First-principles data

solution-phase reaction HF + SiH2(GeH3)2 → SiHF(GeH3)2 + H2 (solvent: water), 1 M undissociated species in pure water, implicit solvent only by ωB97M-V/C-PCM//B3LYP-D4 (remark: checked against only a few measurements) → free energy of reaction ΔGr (T = 25 °C) -79.7 kJ/mol
low-density a-InGaZnO4 model with ρ = 5.24 g·cm⁻³, O atom (bonded to 2 In and 2 Zn; 3.67 Å from the defect) at an O vacancy (charge 0; the missing O was bonded to 2 In and 2 Zn; nearest metals In at 1.7 Å, Zn at 1.9 Å, In at 2.1 Å, Zn at 2.1 Å and Ga at 3.4 Å) by LAK on r2SCAN geometries (remark: such values missed their lab check; a learned potential made the glass; the sign means little, as η is near 1) → NQCC C_Q for ¹⁷O 2.27 MHz
cubic AlPt in #198, unsupported (111) film with a thickness of 0.84 nm, made, 12 atomic layers thick, inequivalent surfaces, Pt termination on top, cleaved 0.87 Å above the next Al plane, current in the [1-21] direction at 300 K by DFT (r2SCAN) (remark: not checked against measurements) → G_ball/W (ΔEF = -0.2 eV) 3.70 G₀/nm, G_ball/W (ΔEF = -0.1 eV) 3.69 G₀/nm, G_ball/W (ΔEF = +0.1 eV) 2.15 G₀/nm, G_ball/W (ΔEF = +0.2 eV) 1.97 G₀/nm
CH2CHCH2/Co(0001), 0.85 nm² of surface per periodic cell by r2SCAN+rVV10//rev-vdW-DF2 (remark: not checked against measurements; its magnetic state may differ from rev-vdW-DF2's) → integral formation energy per adsorbate at 2.4 nm⁻², CH4(g)/H2(g) references 2.15 eV, integral formation energy per adsorbate at 3.5 nm⁻², CH4(g)/H2(g) references 2.14 eV, integral formation energy per adsorbate at 4.7 nm⁻², CH4(g)/H2(g) references 2.81 eV, integral formation energy per adsorbate at 5.9 nm⁻², CH4(g)/H2(g) references 3.14 eV
Ge, germanium interstitial (Ge_i), at the measured lattice, charge +1, spin 1/2, about Cs symmetry, nucleus: Ge with 4 Ge at 2.44 to 2.46 Å, 3.39 Å from the atom with the most spin, mean of 2 alike by r2SCAN on HSE06 geometries (remark: this charge is never the stable one) → spin density integrated over the atom's Voronoi cell 0.013 electrons
N vacancy near the Si3N4/polar-GaN interfaces, 1.2 Å deep in a-Si3N4 on Ga-face GaN (0001), interface 1, 1 Ga + 2 Si neighbours by hybrid DFT (HSE06) (remark: one site in one model; the glass itself may hold the carrier; this method missed its lab check) → ε_vert(+1→0) − E_VBM(GaN) 3.62 eV, Franck-Condon relaxation energy in charge state 0 after the vertical transition from +1 0.91 eV, ε_vert(0→+1) − E_VBM(GaN) 1.87 eV, Franck-Condon relaxation energy in charge state +1 after the vertical transition from 0 0.85 eV, offset ΔQ of the potential energy minima in the configuration coordinate diagram, +1/0 2.5 amu^½ Å
a-GaZnO (Ga:Zn = 1:2), Zn atom (neighbours O at 1.93, 1.99 and 2.01 Å; nearest metal Zn at 2.69 Å; 2.11 Å from the defect) at an O vacancy holding one H (charge 0; as H on metal; the missing O was bonded to 1 Ga and 2 Zn; nearest metals Ga at 1.8 Å, Zn at 1.9 Å, Zn at 2.1 Å, Zn at 3.0 Å and Ga at 3.4 Å) by LAK on r2SCAN geometries (remark: a learned potential made the glass; this form is never the stable one in HSE06) → s-projected atomic spin population (PAW sphere) 0.023 electrons, p-electron spin moment of the atom within its PAW sphere 0.040 electrons, d component of the site-projected spin magnetisation (PAW sphere) 0.021 electrons
β-Si3N4(0001) with 6.0 F and 6.0 NH per nm², after replacing 2.7 N per nm² by 3 F each, 1.50 nm² cell by r2SCAN+rVV10 (remark: a rebuilt layer, which a real surface needn't reach; from a provisional projection; this coverage is unstable against its neighbours, or a lower structure was missed) → pre-modification mean ICOHP of the back bonds to N that survive, at surface Si that becomes bonded to 1 added F -8.15 eV, ⟨ICOHP⟩ of intact Si–N backbonds, after modification, surface Si with 1 added F -8.07 eV
glassy Ga2O3, O atom (of a hydroxyl; neighbours Ga at 1.88 Å (which has 4 O), Ga at 1.99 Å (5 O); H at 0.983 Å; 0.98 Å from the defect) at interstitial H (charge +1; as a hydroxyl; nearest metals Ga at 2.4 Å, Ga at 2.5 Å, Ga at 2.7 Å, Ga at 3.1 Å and Ga at 3.3 Å) by LAK with a full core hole on r2SCAN geometries (remark: such values missed their lab check; a learned potential made the glass; includes a lasting rearrangement of the glass) → O K-edge XANES onset shift (same atom, with defect minus without) 1.60 eV, shift in the center of gravity of the O K-edge absorption relative to the same atom without the defect 0.83 eV
gaseous SnO2, name: tin dioxide by B2GP-PLYP-D3(BJ)//ωB97X-D3(BJ) (remark: not checked against measurements) → ionisation energy (vertical) 11.25 eV, adiabatic ionization energy 11.07 eV, vertical electron affinity (VEA) 1.29 eV, EA_adiab 2.24 eV, VDE (anion) 3.69 eV
model native oxide of Mo: a-MoO3, 4.1 OH nm⁻², reaction Hacac → acac* + H* (by O-H scission; Hacac = acetylacetone (enol)), cell footprint 1.46 nm², gas pressure set to 10 Pa by transition-state theory on optB88-vdW//r2SCAN+rVV10 (remark: r2SCAN+rVV10 missed its lab check on sticking probabilities; a structure isn't fully relaxed; one patch of a glass that a learned potential made; the product can fall back, so it assumes a further step that takes 1 s; the product is barely a minimum; with estimated vibrations) → base-10 logarithm of the per-site net rate in s⁻¹ at 150 °C, assuming no competing reactions -6.6, base-10 logarithm of the per-site net rate in s⁻¹ at 250 °C, assuming no competing reactions -8.1, base-10 logarithm of the per-site net rate in s⁻¹ at 350 °C, assuming no competing reactions -9.2, base-10 logarithm of the per-site net rate in s⁻¹ at 450 °C, assuming no competing reactions -9.9
N vacancy near the interface of a SiO2 layer on top of Si3N4, a-Si3N4 side, 3.1 Å from interface 1, site with 3 Si nearest neighbors by hybrid DFT (HSE06) (remark: one site in one model; this method missed its lab check) → spacing of the (q/q−1) and (q+1/q) charge transition levels, U_eff = ε(q/q−1) − ε(q+1/q), at q = +2 -0.34 eV, spacing of the (q/q−1) and (q+1/q) charge transition levels, U_eff = ε(q/q−1) − ε(q+1/q), at q = +1 1.68 eV, spacing of the (q/q−1) and (q+1/q) charge transition levels, U_eff = ε(q/q−1) − ε(q+1/q), at q = 0 0.73 eV